Computed values

Ni$_{2}$Se$_{3}$ (space group P$\bar{3}$1c) / r2SCAN with spin–orbit coupling / anisotropy constant K 0.12 MJ/m³ / magnetic anisotropy energy (MAE) 0.032 meV per magnetic atom
SrIrTeO6 (space group P312) / r2SCAN / O c-axis RMS displacement at 298 K 0.096 Å / rms displacement of O perpendicular to c at 298 K 0.088 Å
YScO$_{2}$Se (space group P2$_{1}$/m), $\mathrm{Mg_{Sc}}$, under the most favorable growth conditions for the defect / r2SCAN with HSE06 band edges (remark: further charges may be stable) / defect formation energy at mid-gap 0.16 eV
Li$_{2}$HfO$_{3}$ (space group C2/c), $\mathrm{Nb_{Hf}}$, under the most favorable growth conditions for the defect / r2SCAN with HSE06 band edges / E$_{f}$(q = +1, E$_{F}$ = E$_{VBM}$) -3.45 eV / E$_{f}$(q = 0, E$_{F}$ = E$_{VBM}$) 0.98 eV / E$_{f}$(q = -1, E$_{F}$ = E$_{VBM}$) 5.79 eV / E$_{f}$(q = -2, E$_{F}$ = E$_{VBM}$) 11.13 eV / E$_{f}$(q = -3, E$_{F}$ = E$_{VBM}$) 17.27 eV
Zr6AgAu (space group I4/mmm), 197Au Mössbauer spectrum / r2SCAN / Au quadrupole splitting -1.80 mm/s / V$_{zz}$ at the Au nucleus -17.0 ×10²¹ V/m² / EFG asymmetry parameter η at the Au site 0.00
SrAg2Au4 (space group I4/mmm) / r2SCAN / V$_{zz}$ at the Ag nucleus -0.71 ×10²¹ V/m²
FeCo$_{2}$Pt$_{3}$ (space group Cmmm) / r2SCAN with spin–orbit coupling / orbital moment per Fe atom (M ∥ c) 0.071 μ_B / orbital magnetic moment of iron with spins along the a axis 0.076 μ_B
Pd5Au2Sn (space group I4/mmm), 197Au Mössbauer spectrum / r2SCAN / Au quadrupole splitting 0.28 mm/s / V$_{zz}$ at the Au nucleus 2.65 ×10²¹ V/m² / EFG asymmetry parameter η at the Au site 0.00
Mg4MnSe5 (space group I-4) / r2SCAN+rVV10 / √⟨u²⟩ per Cartesian component for Mg at 298 K 0.125 Å / √⟨u²⟩ per Cartesian component for Mn at 298 K 0.125 Å / √⟨u²⟩ per Cartesian component for Se at 298 K 0.116 Å
film of CaO$_{2}$ (001) [I4/mmm] on Ca$_{2}$SiO$_{4}$ (100) [Pnma] / r2SCAN+rVV10 with HSE06 band edges (remark: this method missed its lab check) / conduction band lineup (film measured from the substrate) -0.49 eV
I-42d SiO2(001) on Cmmm CdUO4(010) / r2SCAN+rVV10 / interfacial work of separation 1.08 J/m²
Ir/InAlAs$_{2}$ (110) stack / r2SCAN with HSE06 band edges (remark: this method failed a lab check: a barrier's change between two contacts on one III–V crystal; this method failed a lab check: a barrier's change between two nitrides or other such compounds on Si or Ge) / electron injection barrier 0.41 eV / hole injection barrier 0.95 eV
MnPd$_{4}$Al$_{3}$ (space group R$\bar{3}$m) / r2SCAN with spin–orbit coupling / anisotropy constant K 0.13 MJ/m³ / magnetic anisotropy energy (MAE) 0.094 meV per magnetic atom / anisotropy field 0.75 T
Rh$_{2}$Pt$_{8}$Sb (space group C2/m) / r2SCAN / EFG asymmetry parameter η at the Rh site 0.15
LaCrO4(OH) (space group P21/c, monoclinic), for T = 300 K / r2SCAN / phonon frequency at 90% of cumulative κ$_{lat}$ (grain size 100 nm) 247 cm-1
Ruddlesden-Popper Ba$_{2}$SnO$_{4}$ (space group I4/mmm), $\mathrm{La_{Ba}}$, under the most favorable growth conditions for the defect / r2SCAN with HSE06 band edges (remark: further charges may be stable) / E$_{f}$(q = +1, E$_{F}$ = E$_{VBM}$) -2.48 eV
Sm$_{3}$AlC (space group Pm$\bar{3}$m), negative charge carriers (e⁻) / HSE06 / thermoelectric power (TEP) at 300 K with doping of 1e+18 per cubic centimetre 3 uV/K / thermoelectric power (TEP) at 300 K with doping of 1e+19 per cubic centimetre 0 uV/K / thermoelectric power (TEP) at 300 K with doping of 1e+20 per cubic centimetre -30 uV/K / thermoelectric power (TEP) at 300 K with doping of 1e+21 per cubic centimetre -41 uV/K
TaPtTe5 (space group Cmcm) / r2SCAN with spin–orbit coupling (remark: The undoped crystal's own electrons and holes change the coefficient by 10 μV/K or more up to 10²¹ per cm³ at 300 K, up to 10²¹ at 600 K and up to 10²¹ at 900 K, and the second set's often at heavier doping and lower temperature too. Those values hang on the overlap, and on giving electrons and holes the same relaxation time. r2SCAN can close a real gap) / Seebeck coefficient along c at zero doping and T = 300 K -4 uV/K / Seebeck coefficient along c at zero doping and T = 600 K -8 uV/K / Seebeck coefficient along c at zero doping and T = 900 K -15 uV/K
CaBr$_{2}$·6H$_{2}$O (space group P321) / r2SCAN+rVV10 / Ca c-axis RMS displacement at 298 K 0.109 Å / rms displacement of Ca perpendicular to c at 298 K 0.121 Å / O c-axis RMS displacement at 298 K 0.161 Å / rms displacement of O perpendicular to c at 298 K 0.138 Å / H c-axis RMS displacement at 298 K 0.230 Å / rms displacement of H perpendicular to c at 298 K 0.197 Å
Co3Ge (space group Cmcm) / r2SCAN with spin–orbit coupling / anisotropy constant K 0.45 MJ/m³ / magnetic anisotropy energy (MAE) 0.042 meV per magnetic atom / anisotropy field 1.0 T / magnetic hardness parameter κ 0.69 / theoretical (BH)_max 236 kJ/m³
AuScSe$_{2}$ (space group R$\bar{3}$m), Mössbauer hyperfine parameters of 197Au / r2SCAN+rVV10 / Au quadrupole splitting -4.31 mm/s / V$_{zz}$ at the Au nucleus -40.6 ×10²¹ V/m² / EFG asymmetry parameter η at the Au site 0.00
LaTe$_{2}$ (space group P4/nmm) / r2SCAN with spin–orbit coupling (remark: The undoped crystal's own electrons and holes change the coefficient by 10 μV/K or more up to 10²⁰ per cm³ at 300 K, up to 10²¹ at 600 K and up to 10²¹ at 900 K, and the second set's often at heavier doping and lower temperature too. Those values hang on the overlap, and on giving electrons and holes the same relaxation time. r2SCAN can close a real gap) / thermopower of the undoped material at 300 K assuming DOS-proportional scattering 7 uV/K
FeNbTe$_{2}$ (space group Pmna) / r2SCAN with spin–orbit coupling / anisotropy constant K 0.16 MJ/m³ / magnetic anisotropy energy (MAE) 0.093 meV per magnetic atom / anisotropy field 1.5 T / magnetic hardness parameter κ 1.73 / theoretical (BH)_max 13 kJ/m³
MoO$_{2}$ (space group P$\bar{4}$2$_{1}$m) / r2SCAN / E$_{f}$ -2.1 eV atom⁻¹ [expt.: MoO2 (P21/c): formation enthalpy -588.9 kJ/mol (298 K)]